Simulation summary

TiNbC2 (space group P4/mmm) / PBE / product of resistivity and electron mean free path, averaged over directions 9.642 10⁻¹⁶ Ω m² / in-plane ρ0 × λ (⊥ c) 9.770 10⁻¹⁶ Ω m² / out-of-plane (c-axis) ρλ product 9.393 10⁻¹⁶ Ω m² / νH 0.200 / polycrystalline P-wave velocity 9.348 km/s / transverse sound velocity vt of the polycrystalline aggregate 5.725 km/s
Co2NiAl (space group P-6m2, #187) / PBE / product of resistivity and electron mean free path, averaged over directions 9.796 10⁻¹⁶ Ω m² / in-plane ρ0 × λ (⊥ c) 8.445 10⁻¹⁶ Ω m² / out-of-plane (c-axis) ρλ product 14.41 10⁻¹⁶ Ω m²
CoCuAl2 (space group P-6m2, #187) / PBE / product of resistivity and electron mean free path, averaged over directions 11.20 10⁻¹⁶ Ω m² / in-plane ρ0 × λ (⊥ c) 12.62 10⁻¹⁶ Ω m² / out-of-plane (c-axis) ρλ product 9.135 10⁻¹⁶ Ω m²